Computed values

compound; symmetry; case; functional; result
ZrMo3S8; Imm2; Cl atom occupying a S lattice site (Cl_S) (site 2 of 4), 1 in 16; LDA; density of states within about 0.4 eV of the Fermi level 0.271 states/eV per atom
Sn2GeSe3; P3m1; (11-20) facet, 8.2 Å film; r²SCAN; ionization energy 4.81 eV
Ti2Pt2In; P4/mbm; (100) facet, 3.7 Å film; PBEsol+DMFT; "largest lasting moment of a d shell in the paramagnet 0.369 μB; largest instantaneous moment of a d shell 1.611 μB; mass enhancement of the quasiparticles 1.296"
Sc5SbTe4; I4/m; neutral Sc vacancy (V_Sc) (next to 2 Sb and 4 Te), 30-atom cell, from the pure elements; GGA-PBEsol; formation energy 0.84 eV